Calculations on Sn6TeSe (Pmm2) with HSE06 hybrid DFT (remark: doubtful) yield a density of states within about 0.4 eV of the Fermi level of 0.377 states/eV per atom. Calculations on C5H8BrIN2OS (P-1) with r2SCAN meta-GGA (remark: doubtful: it includes the strain energy of another functional's geometry) yield a formation energy of -0.31 eV/atom. Calculations on LaZrAgN (Cmcm) (+1% biaxial strain in the (100) plane) with DFT (PBEsol) yield a volume of 19.1 Å³/atom. Calculations on Mg2ZrPbO6 (R3) with HLE17 yield a calculated band gap of 2.67 eV. Calculations on TlPtF3 (Pm-3m) with MACE-MPA-0 (machine-learned potential) yield a bulk modulus of 79 GPa. Calculations on BeZnPb2As4 (I-42m) with DFT (PBEsol) yield a formation energy of 0.02 eV/atom. Calculations on CdSnO3 (R32) with DFT (PBEsol) yield an elastic constant C33 of 201.5 GPa, an elastic constant C44 of 48.76 GPa, a Poisson's ratio (Hill average) of 0.355, a longitudinal speed of sound in a polycrystal of 5.517 km/s, a transverse speed of sound in a polycrystal of 2.614 km/s and an elastic Debye temperature of 372.8 K. As measured, CdSnO3 (perovskite structure, Pnma) has a longitudinal speed of sound of 6.33 km/s (polycrystal) and a transverse speed of sound of 3.38 km/s (polycrystal). With MACE-MPA-0 (machine-learned potential), we obtain for MgHg4S3Se2 (R3m) an elastic constant C44 of 12.12 GPa, a Poisson's ratio (Hill average) of 0.359, a longitudinal speed of sound in a polycrystal of 3.151 km/s, a transverse speed of sound in a polycrystal of 1.479 km/s and an elastic Debye temperature of 163.7 K.